First-principles data

r2SCAN+rVV10 gives 2H-NbS₂ (+1.2% biaxial strain in the (0001) plane) a mean density of states in a window of roughly ±0.2 eV centred on EF of 0.948 states/eV per atom, a total energy per atom referenced to zero strain of 4.459 meV/atom and a ⟨σ∥⟩ (tension positive) of 2.860 GPa.
optB88-vdW gives orthorhombic In₂Te [Cmcm, No. 63] a mean density of states in a window of roughly ±0.2 eV centred on EF of 0.414 states/eV per atom.
DFT (PBEsol) predicts that GdTeSe2O [P4/nmm] (+3.6% shear strain between [100] and [001]) has a mean density of states in a window of roughly ±0.2 eV centred on EF of 0.141 states/eV per atom, a near-EF spin polarization of 0.47 %, a maximum spin magnetic moment on a single atom of 6.854 Bohr magnetons, a total energy per atom referenced to zero strain of 1.548 meV/atom and a shear stress of 0.643 GPa.
r2SCAN meta-GGA gives tetragonal Mg₂TaTi [P4/mmm, No. 123] a mean density of states in a window of roughly ±0.2 eV centred on EF of 0.827 states/eV per atom, an average band velocity magnitude at EF of 3.413 10⁵ m/s, a near-EF spin polarization of 5.56 % and a maximum spin magnetic moment on a single atom of 1.118 Bohr magnetons.
r2SCAN meta-GGA gives tetragonal RhSrGe₃ [I4mm, No. 107] (at 5 GPa) a mean density of states in a window of roughly ±0.2 eV centred on EF of 0.323 states/eV per atom.
DFT (PBEsol) predicts that cubic Mo₂NbTi [Fm3̄m, No. 225] has a mean density of states in a window of roughly ±0.2 eV centred on EF of 1.092 states/eV per atom and an average band velocity magnitude at EF of 5.129 10⁵ m/s.
rev-vdW-DF2 predicts that tetragonal ordered Pt₃Si₀.₅Ge₀.₅ [I4̄2m, No. 121] has a mean density of states in a window of roughly ±0.2 eV centred on EF of 0.278 states/eV per atom.
rev-vdW-DF2 gives V4Pt [R-3m] a mean density of states in a window of roughly ±0.2 eV centred on EF of 1.040 states/eV per atom.
r2SCAN-L gives tetragonal Mo₃TiTa₂ [P4/mmm, No. 123] a mean density of states in a window of roughly ±0.2 eV centred on EF of 1.181 states/eV per atom.
r2SCAN-L gives hexagonal SnZrHfN [P6̄m2, No. 187] a mean density of states in a window of roughly ±0.2 eV centred on EF of 0.419 states/eV per atom.
DFT (PBEsol) predicts that SiWO5 [Amm2] has a mean density of states in a window of roughly ±0.2 eV centred on EF of 0.150 states/eV per atom.
MS1 gives hexagonal CuScSi [P6̄2m, No. 189] (on the lattice of ScRuSi) a mean density of states in a window of roughly ±0.2 eV centred on EF of 0.580 states/eV per atom.
r2SCAN+rVV10 gives hexagonal GaV₂C [P6₃/mmc, No. 194] a mean density of states in a window of roughly ±0.2 eV centred on EF of 0.566 states/eV per atom.
AM05 predicts that rhombohedral InMn₂Y [R3m, No. 160] (remark: doubtful: a missing or small moment may come from starting with too little spin, or none) has a mean density of states in a window of roughly ±0.2 eV centred on EF of 1.095 states/eV per atom, an average band velocity magnitude at EF of 1.825 10⁵ m/s and a maximum spin magnetic moment on a single atom of 0.000 Bohr magnetons.
DFT (PBEsol) predicts that NbIrCo2 [P4/mmm] (+1.6% biaxial strain in the (110) plane) has a mean density of states in a window of roughly ±0.2 eV centred on EF of 0.815 states/eV per atom, an average band velocity magnitude at EF of 3.219 10⁵ m/s, a polarization-averaged intraband plasma energy of 4.625 eV, a direction-averaged resistivity scaling figure of merit (ρ0λ) of 9.911 10⁻¹⁶ Ω m², a total energy per atom referenced to zero strain of 11.31 meV/atom and a ⟨σ∥⟩ (tension positive) of 8.735 GPa.
r2SCAN meta-GGA predicts that tetragonal NiCo₃Fe₂ [P4mm, No. 99] has a mean density of states in a window of roughly ±0.2 eV centred on EF of 0.644 states/eV per atom, a near-EF spin polarization of -57.37 % and a maximum spin magnetic moment on a single atom of 2.865 Bohr magnetons.